| compound | space group | system | method | density of states N(E) averaged over approximately E$_F$ ± 0.2 eV [states/eV per atom] |
|---|---|---|---|---|
| CuAsSe | Pnma, No. 62 | (100) surface plane, thickness t = 5.8 Å | vdW-DF2 | 0.094 |